{"compound": "wurtzite AlN", "space_group": "P63mc", "system": "Pb on Al's site, charge -1, no free-carrier scattering, 1e20 defects/cm³, 300 K, relaxation-time approximation", "method": "PBEsol (partly with r2SCAN force constants) + T-matrix and Boltzmann transport", "remark": "the same calculation in r2SCAN missed its lab check on dopants that give free carriers; the defect's scattering is probably a little low", "phonon frequency f_50 at 50% of the accumulated κph [THz]": 6.9, "phonon mean-free-path threshold below which 50% of heat conduction occurs [nm]": 38}
{"compound": "diamond cubic elemental silicon", "system": "substitutional silver (Ag_Si), charge +1, no free-carrier scattering, 1e20 defects/cm³, 300 K, relaxation-time approximation", "method": "r2SCAN + T-matrix and Boltzmann transport", "remark": "this method missed its lab check on dopants that give free carriers; may not be converged in the phonon mesh; rough, as its electronic state depends on the k-points; sensitive to a small gap between the defect's levels", "phonon frequency f_50 at 50% of the accumulated κph [THz]": 3.5, "phonon mean-free-path threshold below which 50% of heat conduction occurs [nm]": 55}
{"compound": "diamond (carbon)", "system": "zinc interstitial (Zn_i), charge +2, no free-carrier scattering, 1e20 defects/cm³, 300 K, relaxation-time approximation", "method": "r2SCAN + T-matrix and Boltzmann transport", "remark": "this method missed its lab check on dopants that give free carriers; may not be converged in the phonon mesh", "phonon frequency f_50 at 50% of the accumulated κph [THz]": 9.5, "phonon mean-free-path threshold below which 50% of heat conduction occurs [nm]": 120}
{"compound": "rutile tin(IV) oxide", "space_group": "No. 136", "system": "substitutional fluorine impurity at the oxygen site (F_O), charge +1, no free-carrier scattering, 1e20 defects/cm³, 300 K, relaxation-time approximation", "method": "HSE06 (partly with r2SCAN force constants) + T-matrix and Boltzmann transport", "remark": "the same calculation in r2SCAN missed its lab check on dopants that give free carriers; the defect's scattering is probably a little low", "phonon frequency f_50 at 50% of the accumulated κph [THz]": 2.9, "phonon mean-free-path threshold below which 50% of heat conduction occurs [nm]": 83}
{"compound": "4H-carborundum", "system": "substitutional molybdenum impurity at the silicon site (Mo_Si), 4H polytype, quasi-cubic (k) Si site, neutral, 2 unpaired electrons, 1e20 defects/cm³, 300 K, relaxation-time approximation", "method": "r2SCAN + T-matrix and Boltzmann transport", "remark": "this method missed its lab check; leaves out scattering by the defect's spin or reorientation", "phonon frequency f_50 at 50% of the accumulated κph [THz]": 2.6, "phonon mean-free-path threshold below which 50% of heat conduction occurs [nm]": 1100}
{"compound": "zinc-blende GaAs", "space_group": "F-43m", "system": "Al on Ga's site, neutral, 1e20 defects/cm³, 300 K, relaxation-time approximation", "method": "r2SCAN + T-matrix and Boltzmann transport", "remark": "this method missed its lab check", "phonon frequency f_50 at 50% of the accumulated κph [THz]": 1.7, "phonon mean-free-path threshold below which 50% of heat conduction occurs [nm]": 220}
{"compound": "cubic boron nitride", "system": "substitutional magnesium impurity at the boron site (Mg_B), charge -1, no free-carrier scattering, 1e20 defects/cm³, 300 K, relaxation-time approximation", "method": "r2SCAN + T-matrix and Boltzmann transport", "remark": "this method missed its lab check on dopants that give free carriers; the defect's scattering is probably a little low", "phonon frequency f_50 at 50% of the accumulated κph [THz]": 6.3, "phonon mean-free-path threshold below which 50% of heat conduction occurs [nm]": 400}
{"compound": "β-trisilicon tetranitride", "space_group": "No. 176", "system": "substitutional sulfur impurity at the nitrogen site (S_N), 2c (on the threefold axis) N site, charge +1, no free-carrier scattering, 1e20 defects/cm³, 300 K, relaxation-time approximation", "method": "PBEsol (partly with r2SCAN force constants) + T-matrix and Boltzmann transport", "remark": "the same calculation in r2SCAN missed its lab check on dopants that give free carriers; the defect's scattering is probably a little low; this method makes the pure crystal's conductivity far too high", "phonon frequency f_50 at 50% of the accumulated κph [THz]": 3.6, "phonon mean-free-path threshold below which 50% of heat conduction occurs [nm]": 290}
{"compound": "wurtzite indium mononitride", "space_group": "No. 186", "system": "substitutional antimony impurity at the indium site (Sb_In), charge +2, no free-carrier scattering, 1e20 defects/cm³, 300 K, relaxation-time approximation", "method": "r2SCAN + T-matrix and Boltzmann transport", "remark": "this method missed its lab check on dopants that give free carriers; the defect's scattering is probably a little low", "phonon frequency f_50 at 50% of the accumulated κph [THz]": 1.9, "phonon mean-free-path threshold below which 50% of heat conduction occurs [nm]": 290}
{"compound": "α-Al2O3", "space_group": "R-3c", "system": "Sr on Al's site, charge -1, Sr relaxed off the site, no free-carrier scattering, 1e20 defects/cm³, 300 K, relaxation-time approximation", "method": "HSE06 (partly with r2SCAN force constants) + T-matrix and Boltzmann transport", "remark": "the same calculation in r2SCAN missed its lab check on dopants that give free carriers; the defect's scattering is probably a little low", "phonon frequency f_50 at 50% of the accumulated κph [THz]": 4.4, "phonon mean-free-path threshold below which 50% of heat conduction occurs [nm]": 40}
{"compound": "magnesium monoxide", "space_group": "No. 225", "system": "substitutional strontium impurity at the magnesium site (Sr_Mg), neutral, 1e20 defects/cm³, 300 K, relaxation-time approximation", "method": "r2SCAN + T-matrix and Boltzmann transport", "remark": "this method missed its lab check", "phonon frequency f_50 at 50% of the accumulated κph [THz]": 6.3, "phonon mean-free-path threshold below which 50% of heat conduction occurs [nm]": 25}
{"compound": "wurtzite GaN", "space_group": "P63mc", "system": "Ag on Ga's site, charge -2, no free-carrier scattering, 1e20 defects/cm³, 300 K, relaxation-time approximation", "method": "PBEsol (partly with r2SCAN force constants) + T-matrix and Boltzmann transport", "remark": "the same calculation in r2SCAN missed its lab check on dopants that give free carriers; the defect's scattering is probably a little low", "phonon frequency f_50 at 50% of the accumulated κph [THz]": 2.2, "phonon mean-free-path threshold below which 50% of heat conduction occurs [nm]": 250}
{"compound": "B4 zinc monoxide", "system": "substitutional lanthanum impurity at the zinc site (La_Zn), charge +1, no free-carrier scattering, 1e20 defects/cm³, 300 K, relaxation-time approximation", "method": "PBEsol (partly with r2SCAN force constants) + T-matrix and Boltzmann transport", "remark": "the same calculation in r2SCAN missed its lab check on dopants that give free carriers; the defect's scattering is probably a little low", "phonon frequency f_50 at 50% of the accumulated κph [THz]": 2.6, "phonon mean-free-path threshold below which 50% of heat conduction occurs [nm]": 40}
{"compound": "beta-Ga2O3", "space_group": "C2/m", "system": "Au on Ga's site, octahedral Ga site, charge +2, no free-carrier scattering, 1e20 defects/cm³, 300 K, relaxation-time approximation", "method": "r2SCAN + T-matrix and Boltzmann transport", "remark": "this method missed its lab check on dopants that give free carriers; the defect's scattering is probably a little low", "phonon frequency f_50 at 50% of the accumulated κph [THz]": 2.1, "phonon mean-free-path threshold below which 50% of heat conduction occurs [nm]": 77}
{"compound": "zinc-blende boron monophosphide", "system": "nickel interstitial (Ni_i), neutral, 1e20 defects/cm³, 300 K, relaxation-time approximation", "method": "r2SCAN + T-matrix and Boltzmann transport", "remark": "this method missed its lab check", "phonon frequency f_50 at 50% of the accumulated κph [THz]": 6.4, "phonon mean-free-path threshold below which 50% of heat conduction occurs [nm]": 160}
{"compound": "IGZO", "space_group": "No. 160", "system": "substitutional magnesium impurity at the gallium site (Mg_Ga), ordered model, charge -1, no free-carrier scattering, 1e20 defects/cm³, 300 K, relaxation-time approximation", "method": "PBEsol (partly with r2SCAN force constants) + T-matrix and Boltzmann transport", "remark": "the same calculation in r2SCAN missed its lab check on dopants that give free carriers; the defect's scattering is probably a little low; the real, disordered material conducts heat much less well", "phonon frequency f_50 at 50% of the accumulated κph [THz]": 1.6, "phonon mean-free-path threshold below which 50% of heat conduction occurs [nm]": 190}